| formula | symmetry | theory | result |
|---|---|---|---|
| MnRhNiGe | F-43m | PBEsol | E_f -0.3 eV per atom |
| TiV2TaO8 | Pm | MACE-MPA-0 (machine-learned potential) | V/N 11 Å^3/atom |
| Pb2SnHf3O9 | P4/mmm | PBE | calculated Eg (direct) 2.183 eV |
| Cd₂Hg₂S₃Se | P3m1 | PBEsol | calculated energy gap 0.0 eV |